DFT results

Ca2N (R-3m) was studied in PBE+D3(BJ), where its DOS near E_F (about ±0.2 eV) equals 0.312 states/eV per atom and its average electron speed at the Fermi level equals 4.437 10⁵ m/s.
OsCoNiSi6 (Imm2, orthorhombic) was studied in LDA, where its DOS near E_F (about ±0.2 eV) equals 0.358 states/eV per atom.
Within GGA-PBE, Ti3AlB (Pm-3m) (-1.2% uniaxial strain along [110]) is found to have a DOS near E_F (about ±0.2 eV) of 0.610 states/eV per atom, a strain energy of 1.601 meV atom⁻¹ and a uniaxial normal stress (compression negative) of -2.712 GPa.
Within GGA-PBE, Ti3Cu3Ga2B (Amm2, orthorhombic) is found to have a DOS near E_F (about ±0.2 eV) of 0.694 states/eV per atom.
ZrTa2C3 (P-3m1, trigonal) ([0001] axis strained by +2.4%, remaining dimensions unchanged) was studied in r²SCAN, where its DOS near E_F (about ±0.2 eV) equals 0.284 states/eV per atom, its strain energy equals 11.02 meV atom⁻¹ and its uniaxial normal stress (compression negative) equals 12.53 GPa.
CaTiCd4Sb4 (P2/m, monoclinic) was studied in LDA, where its DOS near E_F (about ±0.2 eV) equals 0.495 states/eV per atom, its spin polarization around the Fermi energy equals 65.42 % and its highest spin magnetic moment among all atomic sites equals 1.043 μ_B.
Within r²SCAN, westerveldite (iron monoarsenide) (at 20 GPa) (remark: doubtful) is found to have a DOS near E_F (about ±0.2 eV) of 0.089 states/eV per atom.
Within GGA-PBEsol, Ba2TiTaO6 (P4/mmm, tetragonal) (-2% equibiaxial strain in (001)) is found to have a DOS near E_F (about ±0.2 eV) of 0.206 states/eV per atom, a strain energy of 14.40 meV atom⁻¹ and an avg. in-plane stress (+ = tension) of -8.805 GPa.
Li2TaNbS6 (R-3, rhombohedral) (under uniaxial strain of -1% in the [0001] direction) was studied in GGA-PBE, where its DOS near E_F (about ±0.2 eV) equals 0.050 states/eV per atom.
Pd4GeSi (P-6m2) (at 1.5 GPa) was studied in SCAN, where its DOS near E_F (about ±0.2 eV) equals 0.460 states/eV per atom.
IrMoO5 (Amm2, orthorhombic) was studied in GGA-PBE, where its DOS near E_F (about ±0.2 eV) equals 0.268 states/eV per atom.
Within AM05, Ru2IrNi (Pmm2, orthorhombic) ([100] axis strained by +1.5%, remaining dimensions unchanged) is found to have a DOS near E_F (about ±0.2 eV) of 1.195 states/eV per atom and an average electron speed at the Fermi level of 3.075 10⁵ m/s.